Computed values

Formula  Space group  System  Method  Remark  Result
germanium disulfide (GeS2)  I-42d, no. 122  substitutional Cd impurity at the Ge site, site fraction 1/10  AM05  -  net spin magnetisation per cell 1.922 μ_B; maximum spin magnetic moment on a single atom 0.302 μ_B
C-type lutetium pyrosilicate  -  substitutional Mn impurity at the Lu site, site fraction 1/6  GAM  -  net spin magnetisation per cell 4 μ_B; maximum spin magnetic moment on a single atom 3.863 μ_B
RbGeBr2I  P2_1/m, no. 11  neutral Rb vacancy, 30 atoms per supercell  DFT (PBEsol)  -  net spin magnetisation per cell 0.999 μ_B; maximum spin magnetic moment on a single atom 0.130 μ_B
Cd8SSe2Te5  Pmm2, no. 25  neutral Cd vacancy (next to 2 Se and 2 Te), 32 atoms per supercell  HLE17  doubtful: the moment doesn't fit the electron count, so bands are partly filled on this k-mesh  net spin magnetisation per cell 1.578 μ_B; maximum spin magnetic moment on a single atom 0.331 μ_B
NaNbO3  R3c  Cd substituting for Na, 1 in 8  DFT (PBEsol)  doubtful  net spin magnetisation per cell 0.309 μ_B; maximum spin magnetic moment on a single atom 0.039 μ_B
In4NAs3  P2_1, no. 4  substitutional Sn impurity at the In site (site 2 of 4), site fraction 1/16  DFT (r2SCAN)  -  net spin magnetisation per cell 0.939 μ_B; maximum spin magnetic moment on a single atom 0.137 μ_B
La2YLuO6  P21/c  Sr substituting for La, 1 in 8  DFT (r2SCAN)  -  net spin magnetisation per cell 0.927 μ_B; maximum spin magnetic moment on a single atom 0.074 μ_B
MnRh2S4  I4_1/amd, no. 141  substitutional Pt impurity at the Rh site, site fraction 1/8  DFT (r2SCAN)  doubtful  net spin magnetisation per cell 0.223 μ_B; maximum spin magnetic moment on a single atom 4.177 μ_B
bismuth monobromide (BiBr)  P-1, no. 2  substitutional Pb impurity at the Bi site (site 1 of 4), site fraction 1/16  r2SCAN+D3(BJ)  -  net spin magnetisation per cell 1 μ_B; maximum spin magnetic moment on a single atom 0.327 μ_B
CoPd3  P4/mmm, no. 123  substitutional Ag impurity at the Pd site (next to 12 Pd), site fraction 1/24  HSE12s  doubtful  net spin magnetisation per cell 25.24 μ_B
MgMoF5  C2/c, no. 15  substitutional Sc impurity at the Mg site, site fraction 1/4  DFT (PBEsol)  not the ground state  net spin magnetisation per cell 11 μ_B; maximum spin magnetic moment on a single atom 1.723 μ_B
Cs3IrO4  I4/mmm, no. 139  substitutional Pt impurity at the Ir site, site fraction 1/4  DFT (r2SCAN)  -  net spin magnetisation per cell 9 μ_B; maximum spin magnetic moment on a single atom 0.971 μ_B
Na6CoSe4  P6_3mc, no. 186  neutral Se vacancy (7-fold site), 44 atoms per supercell  GAM  doubtful  net spin magnetisation per cell 10.04 μ_B
KSrNb2O6F  Immm, no. 71  substitutional Ti impurity at the Nb site, site fraction 1/8  HISS  doubtful  net spin magnetisation per cell 0.500 μ_B; maximum spin magnetic moment on a single atom 0.201 μ_B
indium arsenide (InAs)  -  substitutional W impurity at the In site, site fraction 1/16  r2SCAN+D3(BJ)  doubtful  net spin magnetisation per cell 1.074 μ_B; maximum spin magnetic moment on a single atom 0.666 μ_B
β-zinc molybdate  -  substitutional Ta impurity at the Mo site, site fraction 1/4  DFT (PBEsol)  doubtful: the moment doesn't fit the electron count, so bands are partly filled on this k-mesh  net spin magnetisation per cell 0.867 μ_B; maximum spin magnetic moment on a single atom 0.108 μ_B